Computed values

AsCdGePSn (space group P1)
functional: DFT (r2SCAN)
colour CIELAB (L*): 73
colour CIELAB (a*): 1
colour CIELAB (b*): 0.00
colour CIELAB (C*): 1

ScZrRhPd (space group F-43m)
functional: DFT (r2SCAN)
electrons per atom (filled shells, Sc 3d): 1.7
band centre from the Fermi level (filled shells, Sc 3d): -2.65 eV
electrons per atom (filled shells, Zr 4d): 2.9
band centre from the Fermi level (filled shells, Zr 4d): -2.77 eV
electrons per atom (filled shells, Rh 4d): 8.4
band centre from the Fermi level (filled shells, Rh 4d): -2.98 eV

C₃H₈CaNO₇P (space group P2₁)
functional: r²SCAN+rVV10
shear modulus: 22.1 GPa
Young's modulus: 55.5 GPa
Poisson ratio: 0.25
density: 2.12 g/cm³
hydrostatic bulk modulus: 36.3 GPa
universal anisotropy index: 0.88

WNiIr2 (space group Pmmm)
functional: DFT (r2SCAN)
mean Bader basin volume (W): 12.5 Å³
mean Bader basin volume (Ni): 10.1 Å³
mean Bader basin volume (Ir): 16.2 Å³

Cu₄Lu₃Si₄ (space group Immm)
functional: DFT (r2SCAN)
unscreened plasma energy of free electrons: 3.31 eV
least unscreened plasma energy over polarisations: 2.55 eV
lowest plasmon: 16.59 eV
sunlight absorbed by an opaque piece: 50 %
daylight through a 10 nm film: 24 %
width of hyperbolic range: 0.00 eV

InNTi₃ (space group Cmmm)
functional: DFT (r2SCAN)
magnetisation: 0.051 T
spin polarisation at Fermi level: 8 %

Sr3Au4Al7 (space group C2/m)
functional: DFT (r2SCAN)
interband ε2 (0.5 eV): 73
interband ε2 (0.75 eV): 73
interband ε2 (1 eV): 51
interband ε2 (1.25 eV): 38
interband ε2 (1.5 eV): 30
interband ε2 (2 eV): 20

MoNb₅Sn₂ (space group P-4m2)
functional: DFT (r2SCAN)
remark: metallic, and in good metals electrons carry most of the heat
bulk over shear modulus: 3.12
longitudinal sound speed: 5.33 km/s
transverse sound speed: 2.52 km/s
mean sound speed: 2.84 km/s
Debye temperature: 321 K
minimum lattice thermal conductivity: 0.83 W/(m K)

BaCrNa₂O₄ (space group I-42m)
functional: r²SCAN+U
energy above hull: 19 meV/atom
density: 4.20 g/cm³

BiCuGdO₄ (space group I4mm)
functional: r²SCAN+U+rVV10
nearest neighbours (Cu–O): 1.95 Å
nearest neighbours (Bi–O): 2.25 Å
nearest neighbours (Gd–O): 2.37 Å

CoIr₂Si (space group Cmcm)
functional: DFT (r2SCAN)
elastic constant (C11): 402 GPa
elastic constant (C12): 117 GPa
elastic constant (C13): 157 GPa
elastic constant (C22): 402 GPa
elastic constant (C23): 242 GPa
elastic constant (C33): 459 GPa

K3PbIrO6 (space group R-3c)
functional: DFT (r2SCAN)
field gradient Vzz (K): 1.53 ×10²¹ V/m²
field gradient's asymmetry (K): 0.87
quadrupole coupling size (K): 2.23 MHz
highest NQR line (K): 1.25 MHz
field gradient Vzz (Pb): -28.6 ×10²¹ V/m²
field gradient's asymmetry (Pb): 0.00

CsIrLi₆O₆ (space group R-3m)
functional: DFT (r2SCAN)
volume: 10 Å³ per atom

Y3PtIn3Si2 (space group P-62m)
functional: DFT (r2SCAN)
mean interband ε2 from 800 to 2500 nm: 16

ordered W₀.₂₅Mo₀.₇₅TeSe (space group P3m1)
functional: r²SCAN+rVV10
nearest neighbours (Mo–Se): 2.55 Å
nearest neighbours (Mo–Te): 2.70 Å
nearest neighbours (W–Te): 2.70 Å

RhTaTiW (space group P4mm)
functional: DFT (r2SCAN)
bulk modulus: 227 GPa

PdTaZn₂ (space group P4/mmm)
functional: DFT (r2SCAN)
formation energy: -0.3 eV per atom

RbMo(SO4)2 (space group P-3)
functional: r²SCAN+U
field gradient Vzz (Rb): 4.38 ×10²¹ V/m²
field gradient's asymmetry (Rb): 0.00
quadrupole coupling size (Rb): 14.1 MHz
highest NQR line (Rb): 7.07 MHz
field gradient Vzz (Mo): -2.38 ×10²¹ V/m²
field gradient's asymmetry (Mo): 0.00

B₁₀CaEu₂O₁₉ (space group C2)
functional: DFT (r2SCAN)
nearest neighbours (B–O): 1.34 Å
nearest neighbours (Eu–O): 2.21 Å
nearest neighbours (Ca–O): 2.32 Å

SrZnIn (space group C2/m)
functional: DFT (r2SCAN)
field gradient Vzz (Sr): 2.16 ×10²¹ V/m²
field gradient's asymmetry (Sr): 0.10
quadrupole coupling size (Sr): 15.9 MHz
highest NQR line (Sr): 2.65 MHz
field gradient Vzz (Zn): 3.46 ×10²¹ V/m²
field gradient's asymmetry (Zn): 0.22

Hf4CuGe4 (space group C2/m)
functional: DFT (r2SCAN)
mean Bader basin volume (Hf): 15.2 Å³
mean Bader basin volume (Cu): 14.4 Å³
mean Bader basin volume (Ge): 20.3 Å³

Ga₃In₂Mg₄ (space group C2/m)
functional: DFT (r2SCAN)
absorption of a small sphere in water (400 to 700 nm): 5.5 μm²/μm³
absorption of a small sphere in water (700 to 1350 nm): 1.5 μm²/μm³

NbO₆ScSn (space group P4₂nm)
functional: DFT (r2SCAN)
mean Bader basin volume (Sc): 8.4 Å³
mean Bader basin volume (Sn): 9.9 Å³
mean Bader basin volume (Nb): 8.9 Å³
mean Bader basin volume (O): 13.4 Å³

Br₂I₄PuTl₂ (space group C2/m)
functional: r²SCAN+rVV10 shifted to the HSE06 gap
refractive index at long wavelengths: 2.29
electronic permittivity: 5.24
refractive index at 589 nm: 2.38
birefringence at long wavelengths: 0.056
birefringence at 589 nm: 0.284
onset of direct absorption at 1 per μm: 1.70 eV